Formula & Symmetry & Case & Theory & Remark & Result \\
\hline
non-crystalline SiC hydrogenated to 42 at.% H (cell formula Si$_{40}$C$_{44}$H$_{60}$) & - & one NH3 molecule, diffusion bottleneck in a single cell, Si9C9 ring, centred 1.63 Å from the closest atom of the pristine glass, closest contact H···H at 1.81 Å & transition-state theory on r²SCAN+rVV10 & not checked against measurements; the glass is a bond-switching model; uncertain by an order of magnitude or more; a real film may be far more permeable & log10(P in mol/m/s/Pa) for the given cell, dilute-gas regime, 25 °C -38.9; log10(P in mol/m/s/Pa) for the given cell, dilute-gas regime, 200 °C -30.5; log10(P in mol/m/s/Pa) for the given cell, dilute-gas regime, 400 °C -26.2 \\
bare NiAl(110) surface & - & surface Al atom (bonded to 6 Ni and 4 Al, and to F of the adsorbate; 0.1 Å above the adsorbate-free surface's top heavy atom; one of 2 alike) beside reacted F2 (split into 2 × F (on Al)), surface coverage 1.08 nm⁻² & PBEsol ΔSCF on r²SCAN+rVV10 geometries & its lab check passed, but had no case like this; other products may be lower & XPS chemical shift of Al 2p3/2 from the substrate component 0.50 eV \\
amorphous 4:2:3 indium-gallium-zinc oxide & - & In atom (bonded to 7 O; to 6 O without the defect; 2.84 Å from the defect) at interstitial H (charge +1; as a hydroxyl; nearest metals In at 2.7 Å, Ga at 2.7 Å, In at 2.8 Å, In at 2.8 Å and Ga at 3.2 Å) & HSE06 on r²SCAN geometries & such values missed their lab check, which had only other elements; a learned potential made the glass & indium-115 quadrupolar coupling C_Q -212 MHz \\
gas-phase reaction TaF5(OH2) → TaF5 + H2O & - & - & a collision-limit estimate on PBE0-D3(BJ) & not checked against measurements & common logarithm of an upper bound on the high-pressure-limit rate constant in s⁻¹ at 200 °C 7.8; common logarithm of an upper bound on the high-pressure-limit rate constant in s⁻¹ at 300 °C 9.2; common logarithm of an upper bound on the high-pressure-limit rate constant in s⁻¹ at 400 °C 10.3 \\
tBuCOOH adsorbed on Si0.5Ge0.5(100)-(2×1), with one H on each dimer atom & - & coverage 0.82 per nm², reacted: C5H11O2 (with H from the surface, on Si) & ωB97M-V//r²SCAN+rVV10 & not checked against measurements; one random arrangement of the alloy; other products may be lower & reactive chemisorption energy, gas-phase reference (negative = exothermic) -1.34 eV \\
the reaction HCOOH* + O* → HCOO* + OH* on W(110) & - & - & rev-vdW-DF2 & this method missed its lab check & E$_a$ relative to separately adsorbed reactants 0.41 eV \\
vanadium trialuminide (Al$_3$V) & I4/mmm, tetragonal & randomly distributed Al vacancies, D022 structure, 6.2 per 100 lattice sites, or 8% of the Al sites, begun with parallel moments & PBEsol & a cell changed shape, which a film might not allow & root-mean-square displacement of atoms from their ideal lattice positions 0.12 Å; largest principal strain against the perfect crystal at equal volume (in any cell, uncertain by up to 2 points) 3.1 % \\
alpha-quartz silica & P3$_2$21, trigonal & Au$_{\mathrm{Si}}$ center, charge -2, spin 1/2, about C1 symmetry, nucleus: O with 2 Si at 1.59 to 1.64 Å, 4.73 Å from the atom with the most spin & r²SCAN on HSE06 geometries & in a test radical the isotropic part was over 25% off the all-electron value & ¹⁷O A$_{iso}$ -8.93 MHz; anisotropic ¹⁷O hyperfine coupling constant b (A∥ = a + 2b) -1.20 MHz \\
gaseous Ca(OEt)2 & - & - & PBE0-D3(BJ) & - & permanent electric dipole moment 0.28 D; ε$_{HOMO}$ -6.49 eV; computed HOMO–LUMO gap 5.22 eV; zero-point energy (ZPE) 362.8 kJ mol⁻¹; S° at T = 298 K 443 J/(mol K); harmonic frequency of the mode with the highest IR intensity 1203 1/cm \\
diamond cubic Si & Fd-3m & Cu on Si's site, net spin 0 μB at charge -1 and 1 μB at charge -2 & DD-r²SCAN & the spin is unsure; such values missed their lab check & vertical photoluminescence energy for electron capture at charge -1 0.12 eV; vertical absorption energy for exciting an electron from the defect at charge -2 to the conduction band 0.32 eV; vertical PL energy, valence band hole captured by the defect at q = -2 0.83 eV; E$_{abs}$ for hole photoemission to the valence band from q = -1 (vertical) 1.03 eV \\
the gas-phase ligand exchange Ti(CH3)Cl3 + AlH3 → TiHCl3 + AlH2(CH3) & - & - & r²SCAN-D4//ωB97X-D3(BJ) & not checked against measurements; a lower saddle may exist & TS enthalpy at 298 K relative to separated reactants (singlet pathway, step 2 of 2) -57.8 kJ mol⁻¹ \\
aqueous cleavage of the Si-O bond of Si(OPO(OH)2)(OSiH3)2-OSiH3 (a cluster model of SiO2) by H3PO4 & - & 3 extra explicit H2O, [etchant] = 1 M, associative pathway & LC-ωPBE-D3(BJ)/SMD//B3LYP-D4 & this method missed its lab check & reactant-complex free energy at 25 °C, referenced to the free reactants -10.7 kJ mol⁻¹; free-energy difference at 25 °C (first intermediate, an adduct, minus separated reactants) 17.2 kJ mol⁻¹; free energy of intermediate 2 (an adduct) with respect to the isolated reactants at 25 °C 27.3 kJ mol⁻¹; Gibbs energy of the third reaction intermediate (adduct) minus the summed Gibbs energies of the individual reactants at 25 °C 21.1 kJ mol⁻¹; free energy of the third transition state (Si-O bond breaking) with respect to the isolated reactants at 25 °C 32.7 kJ mol⁻¹; G$_{rel}$ of the product complex (25 °C, reference: infinitely separated reactants) -3.5 kJ mol⁻¹ \\